{"formula": "a-SiO2 (4.1 OH/nm²)", "case": "reaction Ru(PhEt)(Et-chd) → Ru(PhEt)* + Et-chd (Ru(PhEt)(Et-chd) = (1-ethyl-1,4-cyclohexadiene)(ethylbenzene)ruthenium) at a full inhibitor layer of (dimethylamino)trimethylsilane (bound by SiMe3(NMe2) + H* → SiC3H9* + C2H7N; 2.8 per nm²), 1.45 nm² supercell, gas pressure 10 Pa", "xc": "transition-state theory on rev-vdW-DF2//r2SCAN+rVV10", "remark": "not checked against measurements; a higher saddle may lie on the way; from a constrained structure, not a true saddle; one patch of a glass that a learned potential made; the constraint may raise the top; the slab has a lower form; the true top may be higher; with estimated vibrations", "log10 of the reactive sticking coefficient at 250 °C": -41.4}
{"formula": "bare TiN(100)", "case": "reaction [C4H9S]* + InMe3 → Me* + [C4H9S]InMe2 (InMe3 = trimethylindium) at a full inhibitor layer of butanethiol (bound by BuSH → C4H9S* + ½ H2; 5.6 per nm²), less one molecule per cell,, 1.78 nm² cell, gas at 10 Pa", "xc": "transition-state theory on r2SCAN+rVV10", "remark": "not checked against measurements; from a constrained structure, not a true saddle; the products lie above the transition state; the reference layer relaxed to a lower form; the top may be a constrained point on the way into the layer; with estimated vibrations", "log10 of the reactive sticking coefficient at 250 °C": -10.2}
{"formula": "amorphous HfO2 with 6.7 OH per nm²", "case": "reaction O-H* + Hf(NEtMe)4 → O-Hf(NEtMe)3* + HNEtMe (Hf(NEtMe)4 = tetrakis(ethylmethylamido)hafnium), 1.19 nm² cell, gas at 10 Pa", "xc": "transition-state theory on ωB97M-V//r2SCAN+rVV10", "remark": "r2SCAN+rVV10 missed its lab check on sticking probabilities; an upper limit; one patch of a glass that a learned potential made", "log10 of the reactive sticking coefficient at 250 °C": 0.0}